With vdW-DF-cx, we obtain for a W_Nb center in hexagonal SbNbS₄ (space group No. 187) (1 out of 4) (remark: doubtful: it includes the strain energy of another functional's geometry) a substitution energy E_sub of 1.1 eV.
Calculations on a F_O center (site 1 of 2) in tetragonal lithium manganese niobium oxide (LiMnNbO₄) (space group No. 95) (1 out of 16) with PBE yield a substitution energy E_sub of 1.0 eV.
Calculations on a Ge_Al center in trigonal AgSb₂AlTe₅ (space group No. 156) (1 out of 4) with rev-vdW-DF2 yield a substitution energy E_sub of 0.6 eV.
With PBE+D3, we obtain for a Ge_Al center in layered hexagonal AlN (1 out of 16) (remark: doubtful: it includes the strain energy of another functional's geometry) a substitution energy E_sub of 5.2 eV.
Calculations on a Co_Pd center in cubic intermetallic LiPd₂Sn (space group No. 225) (1 out of 16) with r²SCAN yield a substitution energy E_sub of 1.3 eV.
With r²SCAN+D3(BJ), we obtain for Cl substituting for S (next to 1 Mo and 2 Ti) in TiMo2TaS8 (space group Pmm2) (1 in 32) a substitution energy E_sub of -1.0 eV.
With PBE+D3(BJ), we obtain for a Fe_Mo center in orthorhombic niobium tungsten molybdenum sulfide (Nb₂WMoS₈) (space group No. 25) (1 out of 4) (remark: doubtful) a substitution energy E_sub of 1.2 eV.
Calculations on a Fe_Mg center in cubic magnesium copper oxide (Mg₃CuO₄) (space group No. 221) (1 out of 12) with r²SCAN yield a substitution energy E_sub of 3.3 eV.
With PET-OMat-S (machine-learned potential), we obtain for Cl substituting for Se (next to 2 Hg and 2 Zn) in MgZn2HgSe4 (space group Pmm2) (1 in 16) a substitution energy E_sub of -0.3 eV.
Calculations on a N_O center (site 1 of 6) in monoclinic Ba₃Sr₃P₄O₁₆ (space group No. 12) (1 out of 16) with PBE (remark: doubtful: it includes the strain energy of another functional's geometry) yield a substitution energy E_sub of 5.1 eV.
Calculations on a Bi_Ti center in orthorhombic titanium tin fluoride (TiSnF₈) (space group No. 65) (1 out of 4) with LDA (remark: doubtful: it includes the strain energy of another functional's geometry) yield a substitution energy E_sub of 8.7 eV.
With PET-MAD-S 1.6 (machine-learned potential), we obtain for a B_C center in rhombohedral titanium aluminum carbide (Ti₃AlC) (space group No. 166) (1 out of 7) a substitution energy E_sub of 1.4 eV.
Calculations on an Al_Cd center in rhombohedral magnesium cadmium sulfide (MgCdS₂) (space group No. 166) (1 out of 7) with SevenNet-0 (machine-learned potential) yield a substitution energy E_sub of -0.7 eV.
With MS2, we obtain for Al substituting for Si in SiC (space group R3m) (under -1% of biaxial strain in the (111) plane, 1 in 16) (remark: doubtful: it includes the strain energy of another functional's geometry) a substitution energy E_sub of 1.7 eV.
With PBEsol, we obtain for As substituting for Sb (5-fold site) in ThSb2 (space group Cmme) (under +1.5% of biaxial strain in the (110) plane, 1 in 16) a substitution energy E_sub of -0.3 eV.
With r²SCAN, we obtain for vanadium on the Re site in cubic ReO₃ (space group No. 221) (1 out of 8) (remark: doubtful) a substitution energy E_sub of -1.5 eV.